Compound; Space group; Case; measured; Theory; Remark; Result
Hf2Zr2CN3; P-6m2; -; -; DFT-PBE; -; average DOS within approximately ±0.4 eV of the Fermi level 0.257 states/eV per atom
ScInO3; P63/mmc; -; -; hybrid DFT (HSE06); -; "calculated largest gap near E_F 3.728 eV; calculated gap between the highest occupied and lowest unoccupied levels 3.728 eV"
TlAlPAs; Pm; (010) surface, 6.2 Å film; -; DFT (LDA); -; calculated direct band gap 0.946 eV
ScCu2N2Cl; P-6m2; Sr substituting for Sc, 1 in 4; -; vdW-DF-cx; doubtful: it includes the strain energy of another functional's geometry; substitution energy 3.50 eV
MoSn3O8; Cmmm; P substituting for O (site 1 of 3), 6.25% P; -; DFT-PBEsol; doubtful; largest local magnetic moment (spin contribution) 0.200 μ_B
TaNbP2; Cm; (010) surface, 5.0 Å film; -; DFT-PBEsol; -; "mean distance to the closest neighbouring atom 2.440 Å; film thickness (nucleus to nucleus) 3.373 Å; minimum atomic pair distance r_min 2.363 Å"
vacancy-ordered double perovskite rubidium hexachlorotitanate(IV); Fm-3m; (111)-oriented surface, thickness t = 11.8 Å; -; DFT (LDA); -; calculated band gap 2.13 eV
Sc3CoC4; Immm; (010)-oriented surface, thickness t = 6.4 Å; -; DFT-PBEsol; -; surface energy per unit area 2.65 J m⁻²
ordered TlCl0.5I0.5; Amm2; 2D sheet, 2-layer stack; -; rev-vdW-DF2; -; "mean distance to the closest neighbouring atom 3.130 Å; thickness between the outermost atoms 9.581 Å; average interlayer spacing 6.206 Å"
TiWAlC; P-3m1; -; -; DFT-PBE; -; average DOS within approximately ±0.4 eV of the Fermi level 0.360 states/eV per atom
ordered Hf0.5Zr0.5Se2; P21/m; 2D sheet, 2-layer stack; -; PBE+D3(BJ); -; ionization potential (IP) 5.46 eV
B1 barium sulphide; -; (110)-oriented surface, thickness t = 11.2 Å; bulk BaS (NaCl type, Fm-3m): smallest direct gap 3.94 eV (single crystal, 2 K, direct gap at X point); revPBE+D3; -; calculated direct band gap 1.808 eV
SnGe4STe4; Cm; neutral vacant germanium site (Va_Ge) (next to 3 Te), 30-atom host supercell; -; DFT-PBE; -; "mean outward displacement of first-shell atoms from the defect site 0.065 Å; maximum atomic displacement in the host lattice 0.516 Å"
GeSiN2O; Cc; aluminum-on-germanium substitution (Al_Ge), 16.7% Al-doped; -; DFT (LDA); -; "a-axis lattice constant 9.144 Å; lattice constant b 5.637 Å; lattice parameter c 4.979 Å; average distance from the impurity site to the 4 nearest atoms 1.814 Å; ΔV_atom/V_atom 1.205 %"
ordered Sn0.5Si0.5O2; I-4; (100)-oriented surface, thickness t = 5.3 Å; -; DFT-PBE; -; ionization potential (IP) 7.69 eV
SiGe; Cm; (010) surface, 3.9 Å film, hydrogen-capped; -; DFT-PBE; -; calculated direct band gap 2.032 eV